We ran r2SCAN on the (321) surface of Zn16TeS15 (space group I-43m) and found that its E_surf is 0.76 J m-2.

When AcMg2Ga2 (space group P4/mmm, No. 123) is calculated with r2SCAN, the V/N is 24.4 Å³/atom.

We ran r²SCAN+rVV10 on Ba2AgO2Br (space group R-3m, No. 166) and found that its calculated bandgap is 2.97 eV.

When HfSi31 (space group I-43m, No. 217) is calculated with r2SCAN, the compression modulus is 92 GPa.

When the (111) surface of AlSi31 (space group I-43m) is calculated with r2SCAN, the E_surf is 1.58 J m-2.

We ran r2SCAN on the (331) surface of LiPtIn2 (space group Fm-3m) and found that its E_surf is 0.82 J m-2.

We ran r²SCAN+rVV10 on W2OsB2 (space group Pnnm, No. 58) and found that its D_calc is 17.35 g/cm^3, its formation energy with respect to competing phases is 36 meV atom⁻¹, its atomization energy per atom is 7.88 eV per atom and its electronic DOS g(E_F) is 0.48 per eV per atom.

When the (2 1 1) ScAu2 surface (space group I4/mmm, No. 139) is calculated with r2SCAN, the E_surf is 1.49 J m-2.

When β-Ga2O3 (space group C2/m, No. 12) is calculated with an optimally tuned hybrid (PBE-based, with a spin-orbit correction), the calculated difference between the minimum direct gap and the fundamental gap with the optimally tuned hybrid functional is 0.00 eV.

When InP is calculated with HSE06+D3, the calculated bandgap is 1.59 eV. In experiments on InP (F-43m), the band gap is 1.3 eV (p-type).

When the (112) surface of LaMg2Si2 (space group P4/mmm) is calculated with r2SCAN, the E_surf is 1.17 J m-2.

When BaGaGeH (space group P3m1) is calculated with r²SCAN+rVV10, the formation energy is -0.64 eV per atom.